Computed values

amorphous 1:1:4 indium-gallium-zinc oxide, Ga atom (bonded to 4 O; 3.27 Å from the defect) at interstitial H (charge -1; as H on metal; nearest metals Zn at 1.7 Å, In at 2.0 Å, Zn at 2.4 Å, Zn at 3.1 Å and Ga at 3.3 Å) by DFT-r2SCAN (remark: not checked against measurements; a learned potential made the glass; usually not the lowest form at this charge; without the cell's charged background, about 0.2 eV higher per unit of positive charge; with the core hole its sign may differ) -> ΔE$_B$(Ga 1s, initial state) with respect to the pristine-film Ga average 0.02 eV, initial-state contribution to the Ga 1s binding energy shift, referenced to the same atom with no defect present -0.11 eV